interstitial Ga near the interface of amorphous SiO2 on amorphous InGaZnO4 (model 2), 2.3 Å into the amorphous SiO2 from interface 2, bonded to 4 O at charge +3, bonded to 1 O at charge +1 by HISS (remark: one site in one model; a metastable level in HSE06; its depth differs with its charge; the same calculation in HSE06 missed its lab check) -> Fermi level above the amorphous InGaZnO4 VBM at which charge states +2 and +1 have equal formation energy 2.23 eV